Computed values

At the r2SCAN level, tetragonal Mn₃O₂F₄ (space group P4₂/mnm) shows a maximum local spin moment of 4.530 Bohr magnetons.
According to PBE, a sheet of MoSeTe (+2.4% uniaxial strain in its plane, at right angles to a shortest lattice vector) has a strain energy per atom of 4.869 meV atom⁻¹ and a uniaxial stress as force per unit width (positive for tension) of 1.946 N/m.